## normal-density amorphous SiO<sub>2</sub> generated by bond switching, reaction Si-O + NH3 → Si-NH2 + H-O of one molecule with one Si-O bond, at one 1.64 Å bond picked for a low product, with the attacked Si bonded to 4 O, and the leaving O to 2 Si at an angle of 143° to the bond, in the product
r2SCAN+rVV10 results
remark: the glass is a bond-switching model
Si(attacked)–O(leaving) distance: 3.35 angstrom
Si–N distance (attacked atom to the molecule's N): 1.72 angstrom
separation between the incoming molecule's N and the transferred H: 1.77 angstrom
interatomic distance between the departing O and the migrating H: 0.99 angstrom